{"formula": "bare rutile TiO2(110)", "case": "ordered monolayer of the thiol C12H23F3S (R-SH → RS* + H*, R = 12,12,12-trifluorododecyl, H* on a surface anion), 3.49 molecules per nm², 2 per cell", "xc": "rev-vdW-DF2", "remark": "this kind of calculation missed its lab check; sensitive to the slab's thickness; such changes were mostly too negative", "work function change upon coating (vacuum level shift, no band bending) [eV]": 0.50}